Calculated properties

F-doped Σ5 (310)[001] symmetric tilt grain boundary in bcc Mo, with 1.27 solute atoms per square nanometre by DFT-PBEsol (remark: the same calculation in r2SCAN missed its lab check) -> minimum segregation energy over all sites, relative to the most stable bulk Mo site (negative if bound) -2.30 eV